formula  space group  functional  result
Cr2MnRh6  C2/m, monoclinic  r2SCAN  electron occupation of the 3d subshell per chromium atom 4.9; centre of gravity of the occupied Cr 3d states with respect to the Fermi energy -2.08 eV; electron occupation of the 3d subshell per manganese atom 5.5; centre of gravity of the occupied Mn 3d states with respect to the Fermi energy -2.95 eV; electron occupation of the 4d subshell per rhodium atom 8.2; centre of gravity of the occupied Rh 4d states with respect to the Fermi energy -2.92 eV
Ca2SiS4  Ama2, orthorhombic  r2SCAN  electron occupation of the 3p subshell per silicon atom 2.2; electron occupation of the 3p subshell per sulfur atom 5.0; occupied S 3p band center relative to the valence band maximum -1.91 eV
Cs4I2O9  P6_3/mmc, hexagonal  r2SCAN  electron occupation of the 5p subshell per cesium atom 5.9; occupied Cs 5p band center relative to the valence band maximum -6.35 eV; electron occupation of the 5p subshell per iodine atom 1.5; occupied I 5p band center relative to the valence band maximum -5.55 eV; electron occupation of the 2p subshell per oxygen atom 5.0; occupied O 2p band center relative to the valence band maximum -1.91 eV
CaZr2IrO8  Cmmm, orthorhombic  r2SCAN  electron occupation of the 4d subshell per zirconium atom 1.7; occupied Zr 4d band center relative to the valence band maximum -3.55 eV; electron occupation of the 5d subshell per iridium atom 6.0; occupied Ir 5d band center relative to the valence band maximum -5.01 eV; electron occupation of the 2p subshell per oxygen atom 4.9; occupied O 2p band center relative to the valence band maximum -2.86 eV
Sc3AgO  Pm-3m  r2SCAN  electron occupation of the 3d subshell per scandium atom 1.8; centre of gravity of the occupied Sc 3d states with respect to the Fermi energy -1.52 eV; electron occupation of the 4d subshell per silver atom 9.7; centre of gravity of the occupied Ag 4d states with respect to the Fermi energy -4.74 eV; electron occupation of the 2p subshell per oxygen atom 4.9; centre of gravity of the occupied O 2p states with respect to the Fermi energy -6.86 eV
BaInAlF6  P3m1, trigonal  r2SCAN  electron occupation of the 5p subshell per barium atom 5.9; occupied Ba 5p band center relative to the valence band maximum -11.85 eV; electron occupation of the 5s subshell per indium atom 1.8; occupied In 5s band center relative to the valence band maximum -1.23 eV; electron occupation of the 5p subshell per indium atom 0.5; occupied In 5p band center relative to the valence band maximum -4.80 eV
Ca2Rh4Sb3As  P-4m2, tetragonal  r2SCAN  electron occupation of the 4d subshell per rhodium atom 8.5; centre of gravity of the occupied Rh 4d states with respect to the Fermi energy -2.77 eV; electron occupation of the 5s subshell per antimony atom 1.6; centre of gravity of the occupied Sb 5s states with respect to the Fermi energy -10.28 eV; electron occupation of the 5p subshell per antimony atom 3.5; centre of gravity of the occupied Sb 5p states with respect to the Fermi energy -3.91 eV
Pb2TmSbO6  R-3, rhombohedral  r2SCAN  electron occupation of the 5s subshell per antimony atom 0.7; occupied Sb 5s band center relative to the valence band maximum -7.91 eV; electron occupation of the 5p subshell per antimony atom 1.0; occupied Sb 5p band center relative to the valence band maximum -4.65 eV; electron occupation of the 2p subshell per oxygen atom 5.0; occupied O 2p band center relative to the valence band maximum -2.29 eV
SrRh6Si3As  P-6m2, hexagonal  r2SCAN  electron occupation of the 4d subshell per rhodium atom 8.4; centre of gravity of the occupied Rh 4d states with respect to the Fermi energy -2.86 eV; electron occupation of the 3p subshell per silicon atom 2.7; centre of gravity of the occupied Si 3p states with respect to the Fermi energy -4.04 eV; electron occupation of the 4s subshell per arsenic atom 1.5; centre of gravity of the occupied As 4s states with respect to the Fermi energy -12.90 eV
Sr2YFe2AlO7  Ima2, orthorhombic  r²SCAN+U  electron occupation of the 2p subshell per oxygen atom 5.2; occupied O 2p band center relative to the valence band maximum -3.96 eV
Rh6AuIn5  Cmmm, orthorhombic  r2SCAN  electron occupation of the 5p subshell per indium atom 2.0; centre of gravity of the occupied In 5p states with respect to the Fermi energy -4.04 eV
W3Cr13  Amm2, orthorhombic  r2SCAN  electron occupation of the 5d subshell per tungsten atom 5.0; centre of gravity of the occupied W 5d states with respect to the Fermi energy -2.91 eV; electron occupation of the 3d subshell per chromium atom 5.0; centre of gravity of the occupied Cr 3d states with respect to the Fermi energy -2.46 eV